Formula	Theory	Remark	ΔE_rxn (electronic) [eV]	Gibbs free energy of reaction at 200 °C and 1 bar partial pressure of each gas [eV]	Gibbs free energy of reaction at 300 °C and 1 bar partial pressure of each gas [eV]	Gibbs free energy of reaction at 400 °C and 1 bar partial pressure of each gas [eV]
reaction RuCp2(g) + 25 O3(g) → Ru(s) + 10 CO2(g) + 25 O2(g) + 5 H2O(g)	optB88-vdW//rev-vdW-DF2	this method missed its lab check, putting depositions too far uphill	-86.98	-96.23	-98.27	-100.25
reaction 2 Al(CH3)3(g) + 5 MoO2I2(g) → Mo(s) + 4 MoOI2(g) + 2 AlI(g) + 6 CO(g) + 9 H2(g)	optB88-vdW//rev-vdW-DF2	this method missed its lab check, putting depositions too far uphill	19.96	9.09	7.22	5.33